Simulation summary

r2SCAN run on an extra Ir atom in amorphous silicon oxycarbide with 9% C and no H, charge +2, mean over cells' lowest sites (remark: the glass is a bond-switching model) finished: atoms-in-molecules (AIM) charge on Ir = -0.40 e, total magnetisation = 1 Bohr magnetons
r2SCAN on r2SCAN+rVV10 geometries run on Ir(111), with a quarter layer of O in fcc hollows (2×2), surface Ir atom (bonded to H and 9 Ir, and to Si of the adsorbate; 1.1 Å below the adsorbate-free surface's top heavy atom) beside reacted SiH3(NMe2) (split into C2H7NSi (on Ir and O), H (on Ir) and OH (with O from the slab, with no bond to the surface)), coverage 0.98 per nm² (remark: other products may be lower) finished: ground-state Bader charge of Ir = -0.60 e, final-state Bader charge of Ir, including the core-hole charge = -0.70 e
r2SCAN run on added iridium atom in sp²-hybridized amorphous BN, total charge +1, sample mean over the set of cells (remark: the glass is a bond-switching model) finished: Bader atomic charge of Ir at the TS of the hop = 0.24 e, M_tot at the migration TS = 0.0 Bohr magnetons, minimum Ir–neighbour separation at the saddle point of the migration path = 2.02 angstrom, network deformation energy of the glass in the activated state of the diffusion hop = 0.06 eV
r2SCAN run on hexagonal tantalum nitride (P6̄2m, No. 189), Irᵢ defect finished: partial charge on iridium from Bader analysis = -1.52 e, local magnetic moment on Ir = 0 Bohr magnetons, V_rel = 23.1 Å3, d_min(Ir-Ta) = 2.25 angstrom, d_min(Ir-N) = 2.29 angstrom